Computed values

Within a learned potential, on a structure that the potential relaxed and DFT didn't, Ni3GaAlSi (Cmcm) is found to have a MLIP-relaxed volume (no DFT relaxation) of 11.54 A^3/atom, a ΔEf with both energy and relaxation from an ML potential instead of DFT of -0.494 eV/atom and an energy relative to competing phases from a machine-learning potential, on a geometry optimized with the potential but not with DFT of 65 meV atom⁻¹.
Within a learned potential, on a structure that the potential relaxed and DFT didn't, KVTeO6 (Ima2) is found to have a MLIP-relaxed volume (no DFT relaxation) of 14.33 A^3/atom, a ΔEf with both energy and relaxation from an ML potential instead of DFT of -1.832 eV/atom and an energy relative to competing phases from a machine-learning potential, on a geometry optimized with the potential but not with DFT of -16 meV atom⁻¹.
LiLaNi (P-62m) was studied in a learned potential, on a structure that the potential relaxed and DFT didn't, where its MLIP-relaxed volume (no DFT relaxation) equals 20.59 A^3/atom, its ΔEf with both energy and relaxation from an ML potential instead of DFT equals -0.117 eV/atom and its energy relative to competing phases from a machine-learning potential, on a geometry optimized with the potential but not with DFT equals 79 meV atom⁻¹.
Ba3BiO (Pm-3m) was studied in a learned potential, on a structure that the potential relaxed and DFT didn't, where its MLIP-relaxed volume (no DFT relaxation) equals 31.19 A^3/atom, its ΔEf with both energy and relaxation from an ML potential instead of DFT equals -1.697 eV/atom and its energy relative to competing phases from a machine-learning potential, on a geometry optimized with the potential but not with DFT equals 53 meV atom⁻¹.
Experiment gives LaNi4Al (P6/mmm) a formation enthalpy of -246.8 kJ/mol (298 K). LaNi4Al (P6/mmm) was studied in a learned potential, on a structure that the potential relaxed and DFT didn't, where its MLIP-relaxed volume (no DFT relaxation) equals 14.88 A^3/atom, its ΔEf with both energy and relaxation from an ML potential instead of DFT equals -0.365 eV/atom and its energy relative to competing phases from a machine-learning potential, on a geometry optimized with the potential but not with DFT equals 89 meV atom⁻¹.
Ti3Ta2Ag2C3 (R3m) was studied in a learned potential, on a structure that the potential relaxed and DFT didn't, where its MLIP-relaxed volume (no DFT relaxation) equals 13.46 A^3/atom, its ΔEf with both energy and relaxation from an ML potential instead of DFT equals -0.602 eV/atom and its energy relative to competing phases from a machine-learning potential, on a geometry optimized with the potential but not with DFT equals 25 meV atom⁻¹.
MgTi2Rh (P4/nmm) was studied in a learned potential, on a structure that the potential relaxed and DFT didn't, where its MLIP-relaxed volume (no DFT relaxation) equals 16.53 A^3/atom, its ΔEf with both energy and relaxation from an ML potential instead of DFT equals -0.380 eV/atom and its energy relative to competing phases from a machine-learning potential, on a geometry optimized with the potential but not with DFT equals 85 meV atom⁻¹.
Within a learned potential, on a structure that the potential relaxed and DFT didn't, Ca5Ag4Si4 (Immm) is found to have a MLIP-relaxed volume (no DFT relaxation) of 22.82 A^3/atom, a ΔEf with both energy and relaxation from an ML potential instead of DFT of -0.349 eV/atom and an energy relative to competing phases from a machine-learning potential, on a geometry optimized with the potential but not with DFT of 49 meV atom⁻¹.
KBi2CuTe4 (R3m) was studied in a learned potential, on a structure that the potential relaxed and DFT didn't, where its MLIP-relaxed volume (no DFT relaxation) equals 32.43 A^3/atom, its ΔEf with both energy and relaxation from an ML potential instead of DFT equals -0.348 eV/atom and its energy relative to competing phases from a machine-learning potential, on a geometry optimized with the potential but not with DFT equals 45 meV atom⁻¹.
Within a learned potential, on a structure that the potential relaxed and DFT didn't, Pr3Y3Mg4Pd12 (R3m) is found to have a MLIP-relaxed volume (no DFT relaxation) of 19.75 A^3/atom, a ΔEf with both energy and relaxation from an ML potential instead of DFT of -0.789 eV/atom and an energy relative to competing phases from a machine-learning potential, on a geometry optimized with the potential but not with DFT of 67 meV atom⁻¹.
Cs20K6Si6O25 (R-3) was studied in a learned potential, on a structure that the potential relaxed and DFT didn't, where its MLIP-relaxed volume (no DFT relaxation) equals 23.66 A^3/atom, its ΔEf with both energy and relaxation from an ML potential instead of DFT equals -2.152 eV/atom and its energy relative to competing phases from a machine-learning potential, on a geometry optimized with the potential but not with DFT equals 46 meV atom⁻¹.
Within a learned potential, on a structure that the potential relaxed and DFT didn't, Ni2AsTe2 (P63mc) is found to have a MLIP-relaxed volume (no DFT relaxation) of 19.02 A^3/atom, a ΔEf with both energy and relaxation from an ML potential instead of DFT of -0.264 eV/atom and an energy relative to competing phases from a machine-learning potential, on a geometry optimized with the potential but not with DFT of 49 meV atom⁻¹.
Within a learned potential, on a structure that the potential relaxed and DFT didn't, BaMgPd (P6_3/mmc) is found to have a MLIP-relaxed volume (no DFT relaxation) of 28.74 A^3/atom, a ΔEf with both energy and relaxation from an ML potential instead of DFT of -0.436 eV/atom and an energy relative to competing phases from a machine-learning potential, on a geometry optimized with the potential but not with DFT of 75 meV atom⁻¹.
Nb2ReAl (Fm-3m) was studied in a learned potential, on a structure that the potential relaxed and DFT didn't, where its MLIP-relaxed volume (no DFT relaxation) equals 16.29 A^3/atom, its ΔEf with both energy and relaxation from an ML potential instead of DFT equals -0.153 eV/atom and its energy relative to competing phases from a machine-learning potential, on a geometry optimized with the potential but not with DFT equals 204 meV atom⁻¹.
Sr2CaNi8Au (R-3m) was studied in a learned potential, on a structure that the potential relaxed and DFT didn't, where its MLIP-relaxed volume (no DFT relaxation) equals 15.86 A^3/atom, its ΔEf with both energy and relaxation from an ML potential instead of DFT equals -0.111 eV/atom and its energy relative to competing phases from a machine-learning potential, on a geometry optimized with the potential but not with DFT equals 57 meV atom⁻¹.
Within a learned potential, on a structure that the potential relaxed and DFT didn't, NbCuAl4 (P4/nmm) is found to have a MLIP-relaxed volume (no DFT relaxation) of 14.87 A^3/atom, a ΔEf with both energy and relaxation from an ML potential instead of DFT of -0.311 eV/atom and an energy relative to competing phases from a machine-learning potential, on a geometry optimized with the potential but not with DFT of 59 meV atom⁻¹.
Within a learned potential, on a structure that the potential relaxed and DFT didn't, TcGaAl4 (C222_1) is found to have a MLIP-relaxed volume (no DFT relaxation) of 14.82 A^3/atom, a ΔEf with both energy and relaxation from an ML potential instead of DFT of -0.243 eV/atom and an energy relative to competing phases from a machine-learning potential, on a geometry optimized with the potential but not with DFT of 71 meV atom⁻¹.